DFT results

DFT (r2SCAN) gives Ba2CuUO6 in I4/mmm, No. 139 an atomic volume of 14.9 Å³/atom.

DFT (r2SCAN) predicts that FeRhIrPt in Pmmm, No. 47 has a number of electrons in occupied 5d states per Pt atom of 8.9 and a centre of gravity of the occupied Pt 5d states with respect to the Fermi energy of -4.04 eV.

r2SCAN+U gives BaMn3(PO4)3 in Imma, No. 74 a hole effective density of states (Nv) at 300 K of 9.7e+19 cm⁻³, a VB1–VB2 splitting in the spin channel of the VBM of 0.00 eV and an absolute energy difference between the majority- and minority-spin VBMs of 1.35 eV.

DFT (r2SCAN) predicts that SrRhF6 in R-3 has a μ_0M_s of 0.11 T.

DFT (r2SCAN) gives Pd4Pt3Ga in C2/m, No. 12 a number of electrons in occupied 4d states per Pd atom of 9.3, a centre of gravity of the occupied Pd 4d states with respect to the Fermi energy of -2.57 eV, a number of electrons in occupied 5d states per Pt atom of 9.0, a centre of gravity of the occupied Pt 5d states with respect to the Fermi energy of -3.31 eV, a number of electrons in occupied 4s states per Ga atom of 1.1 and a centre of gravity of the occupied Ga 4s states with respect to the Fermi energy of -7.67 eV.

r2SCAN+U predicts that MnGa4O8 in C2/m, No. 12 has a m(Mn) of 2.61 Bohr magnetons.

r2SCAN+U gives Sr6InCr(BO3)6 in R-3, No. 148 a modulus of rigidity (G) of 51.6 GPa, an elastic modulus of 132 GPa, a negative ratio of transverse to axial strain of 0.27, a volumetric mass density of 4.52 g/cm^3, a K of 94.9 GPa and a Ranganathan–Ostoja-Starzewski anisotropy index of 0.29.

DFT (r2SCAN) predicts that PrNiIn in P-62m, No. 189 has a distance between the nearest nickel and indium atoms of 2.71 angstrom and a distance between the nearest praseodymium and nickel atoms of 3.02 angstrom.

DFT (r2SCAN) predicts that Ni3Pt4 in R3, No. 146 has a m(Ni) of 1.01 Bohr magnetons.

r2SCAN+U shifted to the HSE06 gap gives NiFe(PO4)2 in R3, No. 146 a theoretical absorption onset energy minus bandgap of 0.02 eV, a direct absorption onset at α = 10 μm⁻¹ of 1.79 eV, a direct contribution to the absorption coefficient at 589 nm of 15 per μm and an ideal solar cell efficiency for a 0.5 μm thick absorber with direct absorption only of 29.1 %.

r2SCAN+rVV10 gives ordered Mg0.5Cd0.5Se in R3m, No. 160 a rate of change of the band gap with pressure of 54.2 meV/GPa, a theoretical slope of Eg versus the natural logarithm of volume of -2.82 eV, a theoretical logarithmic volume derivative of the minimum direct bandgap of -2.82 eV and a K of 52.1 GPa.

DFT (r2SCAN) gives BaMg2GeSi in I4mm, No. 107 a bare Drude plasma energy of 1.94 eV, a minimum principal-axis bare plasma energy ħω_p,min of 1.80 eV, a lowest plasmon energy of 12.14 eV, a solar absorptance of an opaque sample of 55 %, a T_lum (film thickness 10 nm) of 23 % and a width of the hyperbolic region of 0.00 eV.

r2SCAN shifted to the HSE06 gap predicts that Ba3BP3O12 in Ibca has a direct absorption onset at α = 1 μm⁻¹ of 7.56 eV, a theoretical absorption onset energy minus bandgap of 0.68 eV, a direct absorption onset at α = 10 μm⁻¹ of 8.29 eV, a direct contribution to the absorption coefficient at 589 nm of 0.00 per μm and an ideal solar cell efficiency for a 0.5 μm thick absorber with direct absorption only of 0.0 %.

r2SCAN+rVV10 gives KTl2TmCl6 in R-3, No. 148 an E_form of -2.04 eV per atom.

r2SCAN+SOC gives Mo4Fe3 in P6/mmm, No. 191 a local orbital moment on Fe for spin quantisation along the c axis of 0.089 Bohr magnetons and a Fe orbital moment for magnetization along the a axis of 0.055 Bohr magnetons.

DFT (r2SCAN) gives Zr5Te4 in I4/m, No. 87 a C_abs/V of a small sphere in water (400–700 nm) of 20 μm²/μm³ and a C_abs/V of a small sphere in water (700–1350 nm) of 7.3 μm²/μm³.

DFT (r2SCAN) gives EuRuRhGe2 in I-4m2 a size of the Ru NMR quadrupolar coupling CQ of 13.1 MHz, a highest nuclear quadrupole resonance frequency of ruthenium of 3.94 MHz, a Rh-site Vzz of 2.95 ×10²¹ V/m², an EFG asymmetry parameter η at the Rh site of 0.00, a Ge-site Vzz of 7.30 ×10²¹ V/m² and an EFG asymmetry parameter η at the Ge site of 0.56.

DFT (r2SCAN) predicts that Y8As3PS3 in R-3m, No. 166 has a reflection dip wavelength λ_dip of 580 nm and a reflectance R(λ_dip) of 16 %.

DFT (r2SCAN) gives BaRu2B2 in I4/mmm, No. 139 an interband contribution to ε2 at 0.5 eV of 25, an interband contribution to ε2 at 0.75 eV of 11, an interband contribution to ε2 at 1 eV of 7.1, an interband contribution to ε2 at 1.25 eV of 7.6, an interband contribution to ε2 at 1.5 eV of 8.5 and an interband contribution to ε2 at 2 eV of 11.

DFT (r2SCAN) gives SrPd3Rh4O12 in Im-3 a number of electrons in occupied 4d states per Pd atom of 8.4, a centre of gravity of the occupied Pd 4d states with respect to the Fermi energy of -2.34 eV, a number of electrons in occupied 4d states per Rh atom of 7.1, a centre of gravity of the occupied Rh 4d states with respect to the Fermi energy of -3.16 eV, a number of electrons in occupied 2p states per O atom of 4.9 and a centre of gravity of the occupied O 2p states with respect to the Fermi energy of -4.31 eV.

r2SCAN+U shifted to the HSE06 gap gives BaMo2O2(P2O7)2 in P21/c, No. 14 a RI (long-wavelength limit) of 1.81, an optical dielectric constant of 3.26, an index of refraction at 589 nm of 1.84, a Δn (long-wavelength limit) of 0.106, a birefringence at 589 nm of 0.116 and an Abbe value of 30.

r2SCAN+U gives Mn2Fe3Cr(PO4)6 in P1, No. 1 a number of electrons in occupied 3d states per Mn atom of 5.0, a Mn 3d-band center vs. VBM (occupied states) of -3.16 eV, a number of electrons in occupied 3d states per Fe atom of 5.6, a Fe 3d-band center vs. VBM (occupied states) of -6.18 eV, a number of electrons in occupied 3d states per Cr atom of 3.9 and a Cr 3d-band center vs. VBM (occupied states) of -3.54 eV.

r2SCAN+rVV10 predicts that TiNbSe4 in C2/m has a mean imaginary part of the interband dielectric function from 800 to 2500 nm of 14.

DFT (r2SCAN) gives SrAl2Si2 in P-3m1, No. 164 a mean Bader charge on strontium atoms of 1.38 e, a mean Bader charge on aluminum atoms of 1.82 e and a mean Bader charge on silicon atoms of -2.51 e.

r2SCAN+rVV10 gives C16H12Cd3N2O16 in P-1, No. 2 an E_form of -0.79 eV per atom.

DFT (r2SCAN) predicts that Ca3MgZn in Pm-3m, No. 221 has a DOS at EF of 0.86 per eV per atom.

r2SCAN+rVV10 shifted to the HSE06 gap predicts that FrMgAuS2 in Cmme has a direct absorption onset at α = 1 μm⁻¹ of 3.21 eV, a theoretical absorption onset energy minus bandgap of 0.29 eV, a direct absorption onset at α = 10 μm⁻¹ of 3.97 eV, a direct contribution to the absorption coefficient at 589 nm of 0.00 per μm and an ideal solar cell efficiency for a 0.5 μm thick absorber with direct absorption only of 3.2 %.

DFT (r2SCAN) gives La3Fe2B2N3 in I4/mmm a bulk modulus K of 139 GPa.

r2SCAN+rVV10 predicts that PaHTeBr in R3m, No. 160 has an atomic volume of 24.9 Å³/atom.

DFT (r2SCAN) predicts that Y4AuZn2Al in R-3m, No. 166 has a number of electrons in occupied 3p states per Al atom of 2.6 and a centre of gravity of the occupied Al 3p states with respect to the Fermi energy of -1.95 eV.

DFT (r2SCAN) gives CrCoIrAl in F-43m a modulus of rigidity (G) of 102 GPa, an elastic modulus of 266 GPa, a negative ratio of transverse to axial strain of 0.31, a volumetric mass density of 10.8 g/cm^3, a K of 228 GPa and a Ranganathan–Ostoja-Starzewski anisotropy index of 2.1.

DFT (r2SCAN) predicts that La2CuAl3 in P63/mmc has a La-site Vzz of 16.7 ×10²¹ V/m², an EFG asymmetry parameter η at the La site of 0.00, a size of the La NMR quadrupolar coupling CQ of 83.2 MHz, a highest nuclear quadrupole resonance frequency of lanthanum of 17.8 MHz, a Cu-site Vzz of 0.39 ×10²¹ V/m² and an EFG asymmetry parameter η at the Cu site of 0.00.